{"formula": "TaNb2N3", "sg": "P-6m2, hexagonal", "case": "under biaxial strain of +2.25% in the (0001) plane", "xc": "DFT (PBE)", "D(E) averaged from about 0.2 eV below to about 0.2 eV above EF [states/eV per atom]": 0.104}
{"formula": "PdAu2Bi", "sg": "P3m1, trigonal", "case": "pressurized to 8 GPa", "xc": "DFT (PBE)", "average volume per atom [Å3/atom]": 19}
{"formula": "TaNbAl6", "sg": "C2", "xc": "MACE-MPA-0 (machine-learned potential)", "compression modulus [GPa]": 161}
{"formula": "Mg4As2Te", "sg": "P4/mmm, tetragonal", "xc": "DFT (PBEsol)", "average volume per atom [Å3/atom]": 25}
{"formula": "ordered In0.5Al0.5Sb", "sg": "P3m1, trigonal", "xc": "HSE06 hybrid DFT", "calculated band gap [eV]": 0.9}
{"formula": "Li2Pb", "sg": "Fd-3m, cubic", "case": "using the Ga2Pb cell parameters", "xc": "DFT-LDA", "D(E) averaged from about 0.2 eV below to about 0.2 eV above EF [states/eV per atom]": 0.460}
{"formula": "GeSc2Te4", "sg": "Cccm, orthorhombic", "xc": "DFT (PBE)", "harmonic average of the effective mass of holes over crystal directions [m₀]": 0.315, "energy relative to the ordered I-4m2 structure [meV atom⁻¹]": 11.47}
{"formula": "Al5GaN6", "sg": "P31m", "xc": "PET-MAD-S 1.6 (machine-learned potential)", "elastic stiffness coefficient c44 [GPa]": 112.5, "Poisson's ratio (Hill)": 0.236, "calculated Vickers hardness (empirical relation) [GPa]": 18.67, "longitudinal sound speed in the polycrystalline material [km/s]": 9.731, "polycrystalline transverse sound velocity [km/s]": 5.722, "θD^el [K]": 860.2}
{"formula": "ordered Mg0.25Zn0.75O", "sg": "P3m1, trigonal", "xc": "DFT (PBE)", "remark": "without LO-TO splitting", "maximum zone-center phonon frequency (no LO-TO splitting) [1/cm]": 574}
{"formula": "B2 CoAl", "sg": "Pm-3m", "case": "+0.75% uniaxial strain along [001]", "xc": "DFT (PBEsol)", "calculated band gap [eV]": 0.0, "measured": "unstrained CoAl (Pm-3m): band gap 0 eV (metallic, no gap)"}
{"formula": "Cs3AgO", "sg": "P63/mmc", "case": "-3% biaxial strain in the (10-10) plane, other dimensions held", "xc": "mBJ", "calculated band gap [eV]": 1.9}
{"formula": "W3S4Se2", "case": "sheet", "xc": "GFN1-xTB (tight binding)", "effective mass of electrons [m₀]": 0.42}
{"formula": "Sr2VGaO5", "sg": "Ima2, orthorhombic", "xc": "r2SCAN meta-GGA", "magnetic moment per atom [Bohr magnetons per atom]": 0.0}
{"formula": "ordered In0.25Sc0.75N", "sg": "Pmm2, orthorhombic", "xc": "DFT (PBE)", "average volume per atom [Å3/atom]": 14}
{"formula": "RbCuF3", "sg": "Pm-3m", "case": "on the lattice of RbFeF3", "xc": "DFT (PBEsol)", "calculated band gap [eV]": 0.0}
{"formula": "HfZrSe4", "sg": "P21/m", "xc": "DFT (PBEsol)", "mean radius of the first coordination shell around the selenium site [Å]": 3.028}
{"formula": "Hf4WSi5", "sg": "R-3m", "xc": "DFT (PBE)", "heat of formation [eV/atom]": -0.4}
{"formula": "ordered Sn0.5Si0.5O2", "sg": "Cmmm, orthorhombic", "case": "shear strain of +2.25% between the [100] and [010] directions", "xc": "DFT (PBEsol)", "strain energy Es [meV atom⁻¹]": 0.975, "τ [GPa]": 1.392}
{"formula": "HfPtS2Se2", "case": "two-dimensional (2D) nanosheet", "xc": "PBE0@PBE", "remark": "doubtful", "VBM depth below vacuum [eV]": 6.2}
{"formula": "ferroelectric LiNbO3", "sg": "R3c, rhombohedral", "case": "+0.8% [11-20] uniaxial strain", "xc": "DFT-LDA", "calculated min. direct gap [eV]": 3.406, "measured": "unstrained LiNbO3 (R3c): smallest direct gap 3.9 eV (single crystal, 298 K, direct transition)"}
{"formula": "WC-type NbN", "sg": "P-6m2", "case": "+1% biaxial strain in the (0001) plane", "xc": "DFT (PBE)", "frequency of the lowest Γ-point optical mode (negative values denote imaginary frequencies) [1/cm]": 492.2}
{"formula": "Mg4SSeTe2", "sg": "P-42m, tetragonal", "case": "under biaxial strain of -1% in the (001) plane", "xc": "DFT (PBEsol)", "strain energy Es [meV atom⁻¹]": 0.693, "average in-plane stress (tensile positive) [GPa]": -0.388}
{"formula": "TiSi2C3", "sg": "P3m1", "case": "-2.25% biaxial strain in the (0001) plane", "xc": "DFT-LDA", "average volume per atom [Å3/atom]": 11}
{"formula": "PbHgS2", "sg": "R-3m, rhombohedral", "xc": "DFT (PBEsol)", "remark": "doubtful: the gap is so narrow that the bands may be crossed or inverted", "calculated min. direct gap [eV]": 0.823}